{"formula": "Y2Au6Si3 (yttrium gold silicide)", "sg": "P-62m", "xc": "DFT (r2SCAN)", "shear modulus [GPa]": 28.4, "Young's modulus [GPa]": 78.7, "Poisson ratio": 0.38, "density [g/cm³]": 11.3, "hydrostatic bulk modulus [GPa]": 112, "universal anisotropy index": 0.59}
{"formula": "Al4Ti8CO3", "sg": "P-3m1", "xc": "DFT (r2SCAN)", "shear modulus [GPa]": 103, "Young's modulus [GPa]": 255, "Poisson ratio": 0.23, "density [g/cm³]": 4.37, "hydrostatic bulk modulus [GPa]": 160, "universal anisotropy index": 0.08}
{"formula": "AuS2O6F2", "sg": "P-1", "xc": "r²SCAN+rVV10", "shear modulus [GPa]": 7.4, "Young's modulus [GPa]": 19.2, "Poisson ratio": 0.30, "density [g/cm³]": 4.22, "hydrostatic bulk modulus [GPa]": 14.2, "universal anisotropy index": 7.7}
{"formula": "CaLaCu2O5 (calcium lanthanum copper oxide)", "sg": "P4/mmm", "xc": "DFT (r2SCAN)", "shear modulus [GPa]": 81.0, "Young's modulus [GPa]": 205, "Poisson ratio": 0.27, "density [g/cm³]": 6.20, "hydrostatic bulk modulus [GPa]": 141, "universal anisotropy index": 0.71}
{"formula": "Sr3Ni4Ge4", "sg": "Immm", "xc": "DFT (r2SCAN)", "shear modulus [GPa]": 37.7, "Young's modulus [GPa]": 97.8, "Poisson ratio": 0.30, "density [g/cm³]": 6.02, "hydrostatic bulk modulus [GPa]": 79.0, "universal anisotropy index": 0.11}
{"formula": "Rb2PdN2O4Cl2", "sg": "Cmce", "xc": "DFT (r2SCAN)", "shear modulus [GPa]": 8.4, "Young's modulus [GPa]": 21.5, "Poisson ratio": 0.28, "density [g/cm³]": 3.25, "hydrostatic bulk modulus [GPa]": 15.4, "universal anisotropy index": 0.81}
{"formula": "Ta5Au intermetallic", "sg": "Cmmm", "xc": "DFT (r2SCAN)", "shear modulus [GPa]": 61.0, "Young's modulus [GPa]": 167, "Poisson ratio": 0.37, "density [g/cm³]": 17.2, "hydrostatic bulk modulus [GPa]": 209, "universal anisotropy index": 0.75}
{"formula": "La6YAg2 intermetallic", "sg": "C2/m", "xc": "DFT (r2SCAN)", "shear modulus [GPa]": 16.4, "Young's modulus [GPa]": 42.4, "Poisson ratio": 0.29, "density [g/cm³]": 6.42, "hydrostatic bulk modulus [GPa]": 33.7, "universal anisotropy index": 0.12}
{"formula": "La2FeCo3 intermetallic", "sg": "Cmcm", "xc": "DFT (r2SCAN)", "shear modulus [GPa]": 27.5, "Young's modulus [GPa]": 72.7, "Poisson ratio": 0.32, "density [g/cm³]": 8.06, "hydrostatic bulk modulus [GPa]": 67.7, "universal anisotropy index": 0.65}
{"formula": "BaAl2Ti2O8 (barium aluminum titanium oxide)", "sg": "P-3", "xc": "DFT (r2SCAN)", "shear modulus [GPa]": 28.9, "Young's modulus [GPa]": 77.1, "Poisson ratio": 0.33, "density [g/cm³]": 3.24, "hydrostatic bulk modulus [GPa]": 76.3, "universal anisotropy index": 0.32}
{"formula": "CaPt3Si2", "sg": "C2/m", "xc": "DFT (r2SCAN)", "shear modulus [GPa]": 51.2, "Young's modulus [GPa]": 137, "Poisson ratio": 0.34, "density [g/cm³]": 10.8, "hydrostatic bulk modulus [GPa]": 141, "universal anisotropy index": 0.67}
{"formula": "AlIrF6", "sg": "R-3", "xc": "DFT (r2SCAN)", "shear modulus [GPa]": 43.3, "Young's modulus [GPa]": 102, "Poisson ratio": 0.18, "density [g/cm³]": 6.12, "hydrostatic bulk modulus [GPa]": 50.3, "universal anisotropy index": 4.8}